First-principles data

Compound  Symmetry  Case  Method  Remark  Result  lab value
ScGa$_2$YN$_4$  Cmmm, No. 65  -  PBEsol  -  volume 11.4 Å³/atom  -
WVSi4  P4/mmm  -  PET-OMAD-S (machine-learned potential)  -  volume 13.0 Å³/atom  -
BeZnSeTe  P3m1  -1% biaxial strain in the (0001) plane  PBEsol  -  shear modulus (Hill average) 34.43 GPa; Young's modulus (Hill average) 88.25 GPa; elastic constant C11 117.2 GPa; elastic constant C12 46.48 GPa; elastic constant C13 33.94 GPa  -
moissanite-6H (silicon carbide)  -  -0.8% uniaxial strain along [0001]  PBEsol  -  lowest optical phonon at the zone centre (negative if imaginary) 140.0 cm⁻¹; mean lattice thermal conductivity at 300 K 369.4 W/(m K); lattice thermal conductivity across the c axis at 300 K 422.5 W/(m K); lattice thermal conductivity along the c axis at 300 K 263.2 W/(m K); mean lattice thermal conductivity at 300 K with a single isotope of each element 417.5 W/(m K)  SiC (6H, P63mc): thermal conductivity 490 W/(m K) (single crystal, in the basal plane, 300 K, n-type, N impurity 1e17 per cm3, longitudinal heat flow); unstrained SiC (6H, P63mc): thermal conductivity 4.9 W/(cm K) (298 K), thermal conductivity 273 W/(m K) (single crystal, along c, 300 K, semi-insulating)
MoVC$_2$  P$\bar{3}$m1, No. 164  -  PBEsol+SOC  -  density of states within about 0.2 eV of the Fermi level 0.719 states/eV per atom; mean Fermi velocity 3.110 10⁵ m/s  -
Pt7Sb  Fm-3m  -  LDA  -  density of states within about 0.2 eV of the Fermi level 1.093 states/eV per atom  -
half-Heusler LiInSi  -  -  HSE06  -  computed band gap 0.66 eV  -
InAl$_2$N$_3$  P$\bar{3}$m1, No. 164  on the lattice of GaAl2N3  PBEsol  -  mean distance to the nearest neighbour 2.018 Å; mean distance from the In site to its 6 nearest neighbours 2.187 Å  -
L12 Pt$_3$In  Pm$\bar{3}$m, No. 221  -  WC  -  bulk modulus 218 GPa  -
L12 TaCo$_3$  Pm$\bar{3}$m, No. 221  -  r2SCAN  without LO-TO splitting  highest zone-center phonon frequency 276 cm-1  -
Ir$_2$GeSi  Fm$\bar{3}$m, No. 225  -  PBE  doubtful: it includes the strain energy of another functional's geometry  formation energy -0.06 eV/atom  -
WMo2  I4/mmm  -  PET-OMAD-S (machine-learned potential)  -  formation energy 0.00 eV/atom  -